Calculated properties

r²SCAN predicts that VIr$_{2}$Al$_{8}$ in #71 has a cell volume per atom of 14.9 Å³ per atom.